Computed values

Q: What does ωB97M-V//ωB97X-D3(BJ) give for the gas-phase dissociation Ga(NMe2)3⁻ → Ga(NMe2)2⁻ + NMe2 (remark: not checked against measurements)?
A: The dissociation energy at 0 K is 1.56 eV.

Task: estimate the LDA result for the AbA BcB AbA CaC AbA polytype of 5-layer WS2 (site letters run upward through the stack, cations lowercase and anions uppercase) (remark: not checked against measurements).
Answer: mean electrostatic potential at layer 2's atoms minus layer 1's (from the bottom) -65.5 mV, mean electrostatic potential at layer 3's atoms minus layer 2's (from the bottom) 77.1 mV, mean electrostatic potential at layer 4's atoms minus layer 3's (from the bottom) 77.9 mV and mean electrostatic potential at layer 5's atoms minus layer 4's (from the bottom) -90.3 mV

Q: What does r2SCAN give for aluminum nitride (AlN) (P63mc) (wurtzite-type, equal biaxial tensile strain parallel to (10-10), out-of-plane lattice parameter optimized)?
A: The distance between the Al-N neighbours that the load stretches most (at 0% biaxial strain) is 1.899 Å, the distance between the Al-N neighbours that the load stretches most (at 0.8% biaxial strain) is 1.908 Å, the distance between the Al-N neighbours that the load stretches most (at 2% biaxial strain) is 1.923 Å, the distance between the Al-N neighbours that the load stretches most (at 4% biaxial strain) is 1.952 Å, the distance between the Al-N neighbours that the load stretches most (at 6% biaxial strain) is 1.984 Å and the distance between the Al-N neighbours that the load stretches most (at 8% biaxial strain) is 2.020 Å.

Task: estimate the ωB97M-V//r²SCAN+rVV10 result for SiF4 adsorbed on Si(111), with one CH3 on each top Si atom (coverage 0.87 per nm², intact) (remark: not checked against measurements).
Answer: adsorption energy (negative if bound) -0.21 eV

Task: estimate the LAK on r²SCAN geometries result for a Ga atom (neighbours O at 1.81, 1.82 and 1.91 Å; nearest metal In at 3.10 Å; 1.69 Å from the defect) with the most spin in its sphere at an O vacancy (charge +1; the missing O was bonded to 2 In and 1 Ga; nearest metals Ga at 1.7 Å, In at 2.0 Å, In at 2.3 Å, Ga at 3.3 Å and Zn at 3.8 Å) in low-density a-InGaZnO4 (ρ = 4.75 g/cm³) (remark: not checked against measurements; a learned potential made the glass; the isotropic part lacks core polarization; this form is never the stable one in HSE06).
Answer: isotropic ⁶⁹Ga hyperfine coupling 914 MHz, principal ⁶⁹Ga hyperfine value (smallest in size) 867 MHz, principal ⁶⁹Ga hyperfine value (middle in size) 871 MHz and principal ⁶⁹Ga hyperfine value (largest in size) 1004 MHz

Q: What does r2SCAN give for a Zn atom (bonded to 4 O; 2.99 Å from the defect) at interstitial H (charge -1; as H on metal; nearest metals Ga at 1.6 Å, Zn at 2.0 Å, In at 2.7 Å, Zn at 3.0 Å and Zn at 3.3 Å) in amorphous InGaZnO_x (In/Ga/Zn molar ratio 4/2/3) (remark: such values missed their lab check; a learned potential made the glass; usually not the lowest form at this charge)?
A: The quadrupole coupling C_Q of ⁶⁷Zn is -22.3 MHz and the field-gradient asymmetry η is 0.41.

Task: estimate the r²SCAN+rVV10 result for planar-constrained hexagonal h-Ga0.75Sc0.25N with 8.33% of the cations replaced by Gd (zero pressure, one Ga32Sc12Gd4N48 SQS) (remark: the same calculation in HSE06 missed its lab check; 4f levels left out).
Answer: theoretical band gap (counting any defect levels) 1.77 eV

Task: estimate the ωB97M-V//ωB97X-D3(BJ) result for gaseous YO (name: yttrium monoxide) (remark: not checked against measurements).
Answer: vertical ionization energy 6.05 eV, adiabatic ionization energy 5.99 eV, vertical electron affinity 1.28 eV, adiabatic electron affinity 1.32 eV and anion vertical detachment energy 1.35 eV

Q: What does HSE06 give for a bismuth substitutional on silicon (Bi(Si)) in β-silicon nitride (total spin moment of 1 μB in the 0 charge state and 0 μB in the -1 charge state, with a metastable structure in the -1 charge state) (remark: one charge is never the lowest (negative U); such barriers missed their lab check, and real ones can be far lower)?
A: The classical capture barrier from the configuration-coordinate curves (hole capture at charge -1) is 1.45 eV and the Marcus capture barrier (hole capture at charge -1) is 0.91 eV.

Q: What does LAK + Boltzmann transport with a constant mean free path give for Heusler Ni2ZrGa (geometry optimized at the r²SCAN level) (remark: the same calculation in r2SCAN missed its lab check; the lattice has imaginary phonons at 295 K in one or more functionals; the mean Hall coefficient's sign depends on the scattering that is assumed)?
A: The ordinary weak-field Hall coefficient at 295 K (negative if electron-like) is -0.201 ×10⁻¹⁰ m³/C.

Task: estimate the r²SCAN+rVV10 result for atomic O adsorbed on amorphous SiO2 with 2.1 OSiMe3 and 2.1 OH per nm² (coverage of 0.69 nm⁻²) (remark: distant slab atoms move, so it may depend on the cell's size; one small patch, and a learned potential made the glass; the surface is metastable, as it has a lower form; at best metastable, as a reacted form is lower in r2SCAN+rVV10; a bond of the surface opens).
Answer: deformation energy of the surface 3.32 eV, interaction energy of the deformed adsorbate and surface -5.16 eV, nonlocal dispersion term of the adsorption energy -0.11 eV, zero-point energy change on adsorption 0.10 eV and highest harmonic wavenumber of the adsorbate 977 cm-1

Task: estimate the ωB97M-V/SMD//B3LYP-D4 with no outer waters result for the [RuF4(OH)(H2O)]²⁻ anion in water (spin-1/2 octahedral complex).
Answer: intrinsic atomic orbital charge on Ru 1.47 e, mean intrinsic atomic orbital charge per F ligand -0.75 e, intrinsic atomic orbital charge on the hydroxide ligand -0.62 e, intrinsic atomic orbital charge on the water ligand 0.15 e, intrinsic atomic orbital charge on the most positive H 0.431 e and spin population on Ru 0.89

Q: What does scalar-relativistic r²SCAN give for an isolated neutral Mn–Mo atom pair (putative electronic ground state)?
A: The energy of the next electron configuration found above the lowest (1 Å apart) is 0.37 eV, the energy of the next electron configuration found above the lowest (1.1 Å apart) is 0.26 eV, the energy of the next electron configuration found above the lowest (1.2 Å apart) is 0.12 eV, the energy of the next electron configuration found above the lowest (1.3 Å apart) is 0.04 eV, the energy of the next electron configuration found above the lowest (1.4 Å apart) is 0.02 eV and the energy of the next electron configuration found above the lowest (1.6 Å apart) is 0.01 eV.

Q: What does r²SCAN+rVV10 give for Hf(NMe2)4 adsorbed on bare Ru(0001) (coverage 0.99 per nm², intact) (remark: this method missed its lab check)?
A: The adsorption energy (negative if bound) is -4.00 eV.

Q: What does HSE06-D3(BJ)//r²SCAN+rVV10 give for the reaction Al* + 3 F* + 2 H2(g) → Al vacancy + AlH2F(g) + 2 HF(g) at a top Al atom (originally bonded to 5 F) on α-AlF3(11-20) (1.39 nm² cell) (remark: r2SCAN+rVV10 missed its lab check on which materials etch)?
A: The overall reaction energy per atom removed is 7.02 eV.

Q: What does ωB97M-V//ωB97X-D3(BJ) give for the gas-phase dissociation CuCp(PF3)⁺ → Cu(PF3) + Cp⁺ (remark: not checked against measurements)?
A: The dissociation energy at 0 K is 4.36 eV.

Task: estimate the RPBE//rev-vdW-DF2 result for SiI2 on tetragonal MoSi2(112) with Si termination (remark: the same calculation in rev-vdW-DF2 missed its lab check; a pose with a barely broken bond is lower; some starts fell apart, so it may be short-lived).
Answer: adsorption energy (negative if bound) -1.47 eV and formation energy (against HI(g), SiH4(g) and H2(g)) -1.50 eV

Q: What does HSE06 + transition-state theory with r²SCAN prefactors give for O-site vacancy in the amorphous phase of Ga2O3 (sample #1, 180 atoms) (remark: a learned potential made the glass; not checked against measurements; the highest saddle's energy is only estimated)?
A: The log10 of the defect's diffusivity in cm²/s (charge +2, at 100 °C) is -27.9, the log10 of the defect's diffusivity in cm²/s (charge +2, at 200 °C) is -22.1, the log10 of the defect's diffusivity in cm²/s (charge +2, at 300 °C) is -18.3 and the log10 of the defect's diffusivity in cm²/s (charge +2, at 400 °C) is -15.6.

Task: estimate the r²SCAN-D4//ωB97X-D3(BJ) result for the gas-phase ion-pair process e⁻ + NbO(NH2)3 → NbO(NH2)2⁺ + NH2⁻ + e⁻ (remark: not checked against measurements; a structure keeps a stray imaginary mode).
Answer: thermochemical threshold energy at 0 K 10.31 eV

Task: estimate the RPBE//rev-vdW-DF2 result for Hf(NH)Cl4* dissociation into HfCl4* and NH* on the Hf/N-terminated HfN(100) surface (remark: the program warned about an electronic state; the barrier may be too low, as DFT didn't follow the whole path).
Answer: activation barrier from the adsorbed reactant 2.10 eV

Q: What does RPBE//r²SCAN+rVV10 give for the reaction Sr* + F* + Hacac(g) → Sr(acac)* + HF(g) at a top Sr atom (originally bonded to 7 F) on SrF2 surface with (111) orientation (periodic surface cell, 1.29 nm² in area) (remark: not checked against measurements)?
A: The reaction energy of the ligand's uptake is 1.19 eV.

Task: estimate the r2SCAN result for a Ga atom (neighbours O at 1.84, 1.90, 1.94, 1.96 and 2.03 Å; nearest metal Ga at 2.92 Å; 2.51 Å from the defect) at interstitial H (charge +1; as a hydroxyl; nearest metals Ga at 2.5 Å, Ga at 2.5 Å, Ga at 2.7 Å, Ga at 2.7 Å and Ga at 2.8 Å) in amorphous In-Ga-Zn oxide (In:Ga:Zn = 1:4:1) (remark: such values missed their lab check; a learned potential made the glass).
Answer: quadrupole coupling C_Q of ⁷¹Ga 16.4 MHz and field-gradient asymmetry η 0.09

Q: What does transition-state theory on optB88-vdW//r²SCAN+rVV10 give for the reaction C6H17N2Si* + H2 → SiMe2(NMe2)2 + H* at a full inhibitor layer of bis(dimethylamino)dimethylsilane (bound by SiMe2(NMe2)2 → SiC6H17N2* + ½ H2; 2.0 per nm²) on clean Mo(110) (1.54 nm² slab cell, gas phase at 10 Pa) (remark: r2SCAN+rVV10 missed its lab check on layers' densities and losses; a barrierless path may exist; a higher saddle may lie on the way)?
A: The log10 of the reverse rate constant in s⁻¹ (250 °C) is 9.8 and the log10 of the reaction probability per collision (250 °C) is -3.1.

Task: estimate the ωB97X-D3(BJ) result for gaseous HfClBr2⁻ (singlet, anion of: dibromochlorohafnium).
Answer: Hirshfeld charge on the Hf atom -0.04 e, Hirshfeld charge on the Cl atom -0.31 e and Hirshfeld charge on each Br atom -0.32 e